anatase-type zirconia was studied in RPA@r2SCAN, where its energy per atom referenced to the Pbcn structure equals 32.99 meV atom⁻¹.